Calculated properties

* CsTlPdSe2 (Imm2): PBEsol heat of formation -0.61 eV/atom
* Ge2PdPtZr (I-4m2): TPSS (remark: doubtful: it includes the strain energy of another functional's geometry) heat of formation -0.59 eV/atom
* AgAuTi2 (Pmm2), (1+1) SL: MS2 (remark: doubtful: it includes the strain energy of another functional's geometry) heat of formation -0.24 eV/atom
* AlCd2Mg (Cmcm): PBEsol heat of formation 0.01 eV/atom
* Nb6GeSb (P-4m2), 2 + 2 superlattice: PBEsol heat of formation -0.33 eV/atom
* Fe2MoTa4W (P4/mmm), (2+2) SL: LDA heat of formation -0.16 eV/atom
* Ag2BrI, two-dimensional crystal: rev-vdW-DF2 heat of formation -0.37 eV/atom
* Hf2CoSb (P21/m): r2SCAN+rVV10 heat of formation -0.50 eV/atom
* MnPTa4 (P4/mcc): MACE-MPA-0 (machine-learned potential) heat of formation -0.40 eV/atom
* HfIr2Ti (P4/mmm), (1+1) SL: r2SCAN heat of formation -0.97 eV/atom
* RuV5 (Cmmm): optB86b-vdW (remark: doubtful: it includes the strain energy of another functional's geometry) heat of formation -0.22 eV/atom
* In2Al2PNSb2 (Pmm2), 1 + 1 superlattice: r2SCAN heat of formation -0.14 eV/atom
* FeCoNiPt (Pm), 2 + 2 superlattice: PBEsol heat of formation -0.10 eV/atom
* tantalum disilicide (I4/mmm): rMS-RPBEl heat of formation -0.38 eV/atom [observed: TaSi2 (hexagonal, P6222): formation enthalpy -0.412 eV/atom (298 K)]
* Ti8VMo (P4/n), 2 + 2 superlattice: PBEsol heat of formation 0.01 eV/atom
* WBC (P2/c), 2 + 2 superlattice: PET-OMAD-S (machine-learned potential) heat of formation 0.10 eV/atom
* Au2Al (Pnma): r2SCAN heat of formation -0.32 eV/atom [observed: Au2Al (γ): formation enthalpy -104.7 kJ/mol]
* Au2Hf3Ti3 (Pmma), (2+2) SL: PBEsol heat of formation -0.27 eV/atom
* Al3Ga3Pd4 (P2/c), (2+2) SL: SOGGA (remark: doubtful: it includes the strain energy of another functional's geometry) heat of formation -0.66 eV/atom
* SnZr3 (P63/mmc): r2SCAN-L (remark: doubtful: it includes the strain energy of another functional's geometry) heat of formation -0.35 eV/atom
* B4HfZr (P6/mmm), (2+2) SL: PBEsol heat of formation -1.08 eV/atom
* In2Sn3Sr2 (C2/m): PBEsol heat of formation -0.47 eV/atom
* NbW2Al (P4/mmm): PBEsol heat of formation 0.08 eV/atom
* BaFeO6RuSr (R-3m), (2+2) SL: HSE06 heat of formation -2.05 eV/atom
* Cd2S2SeTeZn2 (C2), (1+1) SL: revTPSS (remark: doubtful: it includes the strain energy of another functional's geometry) heat of formation -0.53 eV/atom
* Ga4SSe4Te (Imm2), (1+1) SL: r2SCAN+rVV10 (remark: doubtful: it includes the strain energy of another functional's geometry) heat of formation -0.64 eV/atom
* LiLa2AuO2TeS (Pmm2), 1 + 1 superlattice: vdW-DF2 heat of formation -2.36 eV/atom
* RbS2Sc (R3m): HSE06 heat of formation -1.91 eV/atom
* V4Cr (R-3m): RPA@r2SCAN heat of formation -0.03 eV/atom
* CaCu4Mg2Sr (P4/mmm), (1+1) SL: HSE06 (remark: doubtful: it includes the strain energy of another functional's geometry) heat of formation -0.01 eV/atom
* Sr3Pb3Sn2O2 (R-3m), 1 + 1 superlattice: LDA (remark: doubtful: it includes the strain energy of another functional's geometry) heat of formation -1.08 eV/atom
* AgNi (Cmmm): PBEsol heat of formation 0.18 eV/atom